First-principles data

KCd4P3 (R-3m) (+3% biaxial strain in the (0001) plane, other dimensions held) was studied in PBEsol, where its average nearest-neighbor distance ⟨d_NN⟩ equals 2.709 Å, its minimum distance from Cd to its nearest neighbors equals 2.558 Å and its distance from cadmium to the furthest atom in its first coordination sphere equals 2.777 Å. Within PBE, Sn3PbTe4 (Pm-3m) is found to have a formation energy from the elements of -0.32 eV per atom.